Simulation summary

Calculations on a surface Hf atom (bonded to 6 O, and to Cl of the adsorbate; 1.5 Å below the adsorbate-free surface's top heavy atom; one of 2 alike) beside reacted SiMeCl3 (split into CH3Cl2Si (on Hf and O) and Cl (on Hf)) on hydroxylated monoclinic HfO2(-111) surface (2.3 terminal OH/nm², 2.3 bridging OH/nm²) (adsorbed at an areal density of 0.76/nm²) with r2SCAN ΔSCF on r2SCAN+rVV10 geometries (remark: its lab check passed, but had no case like this; other products may be lower; less sure for a transition metal in a compound) yield a Hf 4f7/2 CLS relative to the substrate component of 0.09 eV, an initial-state component of the Hf 4f7/2 binding energy shift with respect to the substrate line of 0.00 eV and a relaxation contribution to the Hf 4f7/2 chemical shift with respect to the substrate peak of 0.09 eV.